First-principles data

At the r²SCAN level, calcium orthogermanate [Pbam] shows an E_f of -2.71 eV per atom.
At the PET-OMAD-S (machine-learned potential) level, B4SbP3 [P-43m] shows an E_f of -0.14 eV per atom.
According to PBE, K3MnAs2 [Ibam] has an E_f of -0.33 eV per atom.
According to PBE, PtAu [P-6m2] has an E_f of 0.07 eV per atom.
At the LAK level, Sn2InN [P63/mmc] (remark: doubtful: it includes the strain energy of another functional's geometry) shows an E_f of 0.47 eV per atom.
According to PW91, PdCdP4 [Pc] has an E_f of -0.15 eV per atom.
At the PBE+D2 level, ordered In0.5Ga0.5N [P3m1] (remark: doubtful: it includes the strain energy of another functional's geometry) shows an E_f of -0.23 eV per atom.
According to SevenNet-l3i5 (machine-learned potential), α-cristobalite-like carbon dioxide has an E_f of -0.80 eV per atom.
According to PET-MAD-S 1.6 (machine-learned potential), ScTaSb2Cl2 [P2/m] (remark: doubtful: it includes the strain energy of another functional's geometry) has an E_f of -0.78 eV per atom.
At the LAK level, BaPd2As2 [P4/mmm] (remark: doubtful: it includes the strain energy of another functional's geometry) shows an E_f of -0.74 eV per atom.
At the r²SCAN level, ordered Ga0.25Sc0.5In0.25N [P4/mmm] (remark: doubtful: it includes the strain energy of another functional's geometry) shows an E_f of -1.04 eV per atom.
According to LDA, ordered AlTe0.25Se0.5S0.25 [P3m1] has an E_f of -0.62 eV per atom.
According to LDA, ordered Ge0.5Si0.5O2 [P21] (remark: doubtful: it includes the strain energy of another functional's geometry) has an E_f of -2.47 eV per atom.
According to PBE, PbTi2SiO6 [P4/mmm] has an E_f of -2.01 eV per atom.
According to MACE-MPA-0 (machine-learned potential), K3SbCl6 [Fm-3m] has an E_f of -1.60 eV per atom.
According to PBE, Sr2SnTiO6 [I4/m] has an E_f of -2.61 eV per atom.